Calculations on B33 ZrNi (Cmcm) (-0.8% biaxial strain in the (001) plane) with PET-OMAD-S (machine-learned potential) yield an E(ε) − E(0) of 0.882 meV atom⁻¹ and a mean biaxial stress (tension positive) of -1.056 GPa.
With MACE-MPA-0 (machine-learned potential), we obtain for a free-standing 2D crystal of GeCrTe3 (in-plane strain: +1.2%, biaxial) an E(ε) − E(0) of 2.443 meV atom⁻¹ and an average in-plane stress (tensile positive) of 0.759 N/m.
With LDA, we obtain for PbCdSn2S4 (C2/m) (-0.75% biaxial strain in the (100) plane) an E(ε) − E(0) of 0.705 meV atom⁻¹ and a mean biaxial stress (tension positive) of -0.661 GPa.
Calculations on HfSnO4 (#65) ([100] axis strained uniaxially by +1.2%) with PBEsol yield an E(ε) − E(0) of 1.706 meV atom⁻¹ and a uniaxial stress (tension positive) of 3.984 GPa.
Calculations on CsCu2Cl3 (Cmcm) (+4.5% biaxial strain in the (001) plane) with PBEsol yield an E(ε) − E(0) of 4.336 meV atom⁻¹ and a mean biaxial stress (tension positive) of 0.723 GPa.
With PBEsol, we obtain for Hg6Si2O7 (#12) (ε_biax = +1% in the (010) plane) an E(ε) − E(0) of 1.738 meV atom⁻¹ and a mean biaxial stress (tension positive) of 1.659 GPa.
With PBEsol, we obtain for ordered Mg0.5Zn0.5Bi2O6 (#6) (ε_biax = -1.6% in the (001) plane) an E(ε) − E(0) of 4.463 meV atom⁻¹ and a mean biaxial stress (tension positive) of -3.441 GPa.
Calculations on Ta3VO8 (#10) (+2% equibiaxial strain in (001), other strain components zero) with r2SCAN (remark: doubtful) yield an E(ε) − E(0) of 10.18 meV atom⁻¹.
With PBEsol, we obtain for BaB2ZrO6 (#148) (ε_biax = -1% in the (0001) plane) an E(ε) − E(0) of 1.635 meV atom⁻¹ and a mean biaxial stress (tension positive) of -1.965 GPa.
With PET-MAD-S 1.6 (machine-learned potential), we obtain for Ga2AsCl (Pmn21) (-2% biaxial strain in the (001) plane) an E(ε) − E(0) of 3.161 meV atom⁻¹ and a mean biaxial stress (tension positive) of -0.909 GPa.
Calculations on Sr2ZrRuO6 (#87) (ε_biax = -4.5% in the (001) plane) with MACE-MPA-0 (machine-learned potential) yield an E(ε) − E(0) of 46.75 meV atom⁻¹ and a mean biaxial stress (tension positive) of -13.16 GPa.
Calculations on ordered YSc0.5In0.5N2 (#8) (ε_biax = +2% in the (001) plane) with PBEsol yield an E(ε) − E(0) of 9.930 meV atom⁻¹ and a mean biaxial stress (tension positive) of 5.451 GPa.
Calculations on gamma-GaSe (ε_biax = +0.8% in the (0001) plane) with SevenNet-0+D3(BJ) (machine-learned potential) yield an E(ε) − E(0) of 1.008 meV atom⁻¹ and a mean biaxial stress (tension positive) of 0.797 GPa.
Calculations on ordered InAs0.5P0.5 (#156) (ε_biax = +1% in the (0001) plane) with PET-OMat-S (machine-learned potential) yield an E(ε) − E(0) of 2.011 meV atom⁻¹ and a mean biaxial stress (tension positive) of 1.134 GPa.
With SevenNet-l3i5 (machine-learned potential), we obtain for Sn7Si5 (#156) ([11-20] axis strained uniaxially by +1.2%) an E(ε) − E(0) of 0.571 meV atom⁻¹ and a uniaxial stress (tension positive) of 0.529 GPa.
With LDA, we obtain for Pb4SnS3Te2 (#107) ([110] axis strained uniaxially by -2%) an E(ε) − E(0) of 5.035 meV atom⁻¹ and a uniaxial stress (tension positive) of -2.918 GPa.